cobalt palladium germanide (CoPdGe₂) (space group P2₁, monoclinic), -3% biaxial strain in the (001) plane; LDA (VWN); electronic DOS in a window of about ±0.2 eV centered on the Fermi energy: 0.517 states/eV per atom
AgCuNiBi intermetallic (space group F4̄3m, cubic), on the lattice of AgCuNiSn; DFT (PBEsol); electronic DOS in a window of about ±0.2 eV centered on the Fermi energy: 0.334 states/eV per atom; average electron speed at the Fermi level: 6.722 10⁵ m/s; maximum site-projected spin moment: 0.000 Bohr magnetons
zinc tin oxide (ZnSnO₃) (space group C2/m, monoclinic), +1.5% uniaxial strain along [001]; DFT (LDA); atomic volume: 12.0 Å^3/atom
barium scandium tantalum oxide (Ba₂ScTaO₆) (space group P4/mmm, tetragonal), +1% uniaxial strain along [100]; DFT (PBEsol) (remark: without LO-TO splitting); highest phonon wavenumber at q = 0 (without LO–TO splitting): 756 cm⁻¹
As2 Sb2 Se3 Te3 (space group Pm, monoclinic); HSE06@PBE; calculated band-gap energy: 0.41 eV
ScIn4GaN6 (space group P3m1), +1.5% biaxial strain in the (0001) plane; SevenNet-0 (machine-learned potential); strain energy: 4.244 meV atom⁻¹; mean biaxial stress (tension positive): 2.924 GPa
S1 Se1 W1 (space group P6̄m2, hexagonal); DFT (PBE) (remark: doubtful: it includes the strain energy of another functional's geometry); formation energy per atom: -0.69 eV per atom
sodium lithium scandium sulfide (Na₂LiSc₃S₆) (space group P2/m, monoclinic); PET-MAD-S 1.6 (machine-learned potential); isotropic shear modulus μ (Hill approximation): 52.83 GPa; VRH Young's modulus: 128.9 GPa; Poisson's ratio (Hill): 0.220; speed of sound (longitudinal, polycrystalline): 7.178 km/s; transverse elastic wave velocity in the polycrystal: 4.303 km/s; θ_D^el: 536.5 K